Simulation summary

zinc-blende InP [F-43m], interstitial Cl / r2SCAN+rVV10 / distance between Cl and its nearest neighbor P in the +1 charge state 2.19 Å / distance between Cl and its nearest neighbor In in the -1 charge state 2.59 Å